Q: What does HSE06 give for the La_Zr-V_O associate in ordered Hf0.5Zr0.5O2 (Pc) (polar orthorhombic phase, Hf and Zr in alternate (001) planes, charge 0, spin 1/2, on the O site with 1 Hf and 2 Zr at a mean 2.11 Å, about C1 symmetry, nucleus: O with 2 Zr at 2.13 to 2.27 Å and 2 Hf at 2.14 to 2.17 Å, 2.17 Å from the atom with the most spin)?
A: The ¹⁷O hyperfine coupling (Axx + Ayy + Azz)/3 is -9.64 MHz, the axial component of the ¹⁷O hyperfine tensor, (A∥ − A_iso)/2 is -1.06 MHz, the electric quadrupole interaction constant eQV_zz/h of O-17 is -1.49 MHz, the EFG asymmetry (Vxx − Vyy)/Vzz is 0.20, the net spin within the atom's Voronoi cell is 0.008 electrons and the local s-channel spin population (PAW-sphere projection) is 0.001 electrons.

Q: What does r2SCAN on HSE06 geometries give for the N_O-H_i associate in HfO2 (Pca2_1) (charge +1, spin 1/2, on the O site with 3 Hf at a mean 2.10 Å, about C1 symmetry, nucleus: O with 4 Hf at 2.12 to 2.31 Å, 2.56 Å from the atom with the most spin) (remark: this charge is never the stable one; the electron may be partly the host's own; in a test radical the isotropic part was over 25% off the all-electron value)?
A: The ¹⁷O hyperfine coupling (Axx + Ayy + Azz)/3 is -9.29 MHz and the axial component of the ¹⁷O hyperfine tensor, (A∥ − A_iso)/2 is -5.75 MHz.

Q: What does DD-PBE0 on HSE06 geometries give for Cl on O's site next to Cl on O's site in alpha-Al2O3 (R-3c) (charge +1, spin 1/2, about C1 symmetry, nucleus: O with 4 Al at 1.87 to 1.97 Å, 2.61 Å from the atom with the most spin) (remark: this charge is never the stable one)?
A: The ¹⁷O hyperfine coupling (Axx + Ayy + Azz)/3 is -122 MHz, the axial component of the ¹⁷O hyperfine tensor, (A∥ − A_iso)/2 is -12.2 MHz, the electric quadrupole interaction constant eQV_zz/h of O-17 is 2.23 MHz and the net spin within the atom's Voronoi cell is 0.097 electrons.

Q: What does HSE06 give for the Al_Ga-Fe_Ga associate in beta-Ga2O3 (charge 0, spin 5/2, on the Ga site with 6 O at a mean 2.00 Å and the Ga site with 6 O at a mean 2.00 Å, about C1 symmetry, nucleus: O with 1 Ga at 1.84 Å, 1 Al at 1.89 Å and 1 Fe at 1.96 Å, 1.96 Å from the atom with the most spin)?
A: The ¹⁷O hyperfine coupling (Axx + Ayy + Azz)/3 is -12.9 MHz, the axial component of the ¹⁷O hyperfine tensor, (A∥ − A_iso)/2 is -2.60 MHz, the electric quadrupole interaction constant eQV_zz/h of O-17 is 3.96 MHz, the EFG asymmetry (Vxx − Vyy)/Vzz is 0.86, the net spin within the atom's Voronoi cell is 0.139 electrons and the local s-channel spin population (PAW-sphere projection) is 0.008 electrons.

Q: What does PBEsol on HSE06 geometries give for Cr on Zr's site in monoclinic ZrO2 (P21/c) (charge -2, spin 2, about C1 symmetry, nucleus: O with 2 Zr at 1.96 to 1.97 Å, 2.66 Å from the atom with the most spin)?
A: The ¹⁷O hyperfine coupling (Axx + Ayy + Azz)/3 is -4.83 MHz, the axial component of the ¹⁷O hyperfine tensor, (A∥ − A_iso)/2 is -0.87 MHz, the electric quadrupole interaction constant eQV_zz/h of O-17 is 0.87 MHz and the net spin within the atom's Voronoi cell is 0.027 electrons.